First-principles data

## GeSi (P4₁22)
DFT (PBEsol) results
calculated lowest direct band-gap energy E_dir: 0.344 eV

## Al₆InP₇ (R3m), ε_[11-20] = -1%, uniaxial
HSE06 hybrid DFT results
calculated lowest direct band-gap energy E_dir: 2.862 eV
strain energy per atom: 0.879 meV per atom
uniaxial normal stress (compression negative): -1.317 GPa

## CH3Cl (Cmc21), at 1.5 GPa
r2SCAN+rVV10 results
calculated lowest direct band-gap energy E_dir: 6.273 eV

## BeHgMgSe₃ (Cm)
B3LYP results
calculated lowest direct band-gap energy E_dir: 2.494 eV

## AlO₃Sc (R-3c)
DD-PBE0 results
calculated lowest direct band-gap energy E_dir: 6.192 eV

## Cs2AgCuBr6 (I4/mmm)
MN12-SX results
calculated lowest direct band-gap energy E_dir: 0.548 eV

## Ge2TeS3 (C2), -1% uniaxial strain along [010]
HSEsol results
calculated lowest direct band-gap energy E_dir: 2.641 eV
median energy of optical excitations: 5.957 eV

## Mg₂N₃Ta (C2/c), ε_[010] = -1.5%, uniaxial
DD-RSH-CAM results
calculated lowest direct band-gap energy E_dir: 3.886 eV

## GeO₄Si₃Sr₁₂ (Pm), ε_[001] = -3%, uniaxial
CAM-B3LYP results
calculated lowest direct band-gap energy E_dir: 3.038 eV

## KLi₃S₂ (R-3m)
DFT-LDA results
calculated lowest direct band-gap energy E_dir: 3.147 eV

## Cu₃KLiNaP₂ (R3m)
DFT (PBEsol) results
calculated lowest direct band-gap energy E_dir: 0.353 eV

## C₁₀H₁₀Cl₂CdN₆O₂ (P-1)
evGW0@PBEsol results
calculated lowest direct band-gap energy E_dir: 5.483 eV